clean Cu(100) surface after uptake of 1.0 F atoms/nm², 1.01 nm² surface cell | r2SCAN+rVV10 (remark: from a provisional projection) | ICOHP_avg,before of retained Cu–Cu back bonds for surface Cu that ends up bonded to 1 added F: -0.91 eV | bond-averaged ICOHP for intact back bonds from surface Cu with 1 added F to neighboring Cu, after modification: -0.80 eV